Simulation summary

Q: What does r2SCAN on r2SCAN+rVV10 geometries give for a free-standing (010) slab of polar orthorhombic (Pca21) Hf0.5Zr0.5O2 with 6 cation layers (polar axis c, Hf and Zr in alternate planes, at +1.5% biaxial strain, bare) (remark: not checked against measurements)?
A: The energy of the bulk counterpart under the same strain above the strain-free bulk P21/c phase is 66.6 meV per cation.